{"formula": "Ca3Mg7In4", "sg": "C2/m, monoclinic", "xc": "r2SCAN", "Drude plasma energy ħΩ_p [eV]": 3.56, "RMS Fermi velocity [×10⁵ m/s]": 5.56, "figure of merit ρ0λ [×10⁻¹⁶ Ω m²]": 22.8, "minimum unscreened plasma frequency [eV]": 3.13, "ωp,max [eV]": 3.97, "ρ0λ along the best axis [×10⁻¹⁶ Ω m²]": 18.5}
{"formula": "Nb2V2W", "sg": "Cmcm, orthorhombic", "xc": "r2SCAN", "Drude plasma energy ħΩ_p [eV]": 4.36, "RMS Fermi velocity [×10⁵ m/s]": 3.40, "figure of merit ρ0λ [×10⁻¹⁶ Ω m²]": 9.77, "minimum unscreened plasma frequency [eV]": 2.69, "ωp,max [eV]": 5.75, "ρ0λ along the best axis [×10⁻¹⁶ Ω m²]": 6.06}